Simulation summary

Ca2CoRh3 (R-3m) / PET-OMat-S (machine-learned potential) / formation energy: -0.3 eV per atom
Mo5Cr (C2/m), +1% uniaxial strain along [010] / r2SCAN meta-GGA / density of states within about 0.2 eV of the Fermi level: 0.584 states/eV per atom / energy relative to the unstrained cell: 1.805 meV/atom / uniaxial stress, positive in tension: 4.012 GPa
spinel MgNi2O4 / HSEsol / calculated band gap: 0.0 eV
H-phase Ti2AlC, -1% [0001] uniaxial strain / r2SCAN meta-GGA / calculated band gap: 0.0 eV; vs observed: unstrained Ti2AlC (MAX phase, P63/mmc): band gap 0 eV (a metal, no gap)
Ag7AuIn2Sb (silver gold indium antimonide) (Cm) / HSE06 hybrid DFT (remark: doubtful: it includes the strain energy of another functional's geometry) / formation energy: 0.0 eV per atom
C15 HfFe2 (Fd-3m) / PET-OMat-S (machine-learned potential) / shear modulus (Hill average): 66.10 GPa / Young's modulus (Hill average): 166.2 GPa / elastic constant C11: 187.2 GPa / elastic constant C12: 77.48 GPa / elastic constant C44: 74.87 GPa / Poisson's ratio (Hill average): 0.257
Ta2WVS8 (tantalum tungsten vanadium sulfide) (P3m1) / r2SCAN+rVV10 / calculated band gap: 0.0 eV
UCd2P2O10 (C2/m) / HSE06 hybrid DFT / calculated smallest direct gap: 3.664 eV / hole mass (harmonic mean over directions): 1.676 m_e
TaNbSe (tantalum niobium selenide) (P4mm) / HSE06+D3(BJ) / formation energy: -0.6 eV per atom
Nb6Mo5Pt (Immm) / r2SCAN meta-GGA / density of states within about 0.4 eV of the Fermi level: 0.562 states/eV per atom
Zr2TiPt4Si4 (zirconium titanium platinum silicide) (Immm), -2.4% [010] uniaxial strain / r2SCAN meta-GGA / density of states within about 0.4 eV of the Fermi level: 0.329 states/eV per atom / energy relative to the unstrained cell: 7.342 meV/atom / uniaxial stress, positive in tension: -6.100 GPa
CaBi2S4 (I422) / PBEsol0 / calculated smallest direct gap: 2.002 eV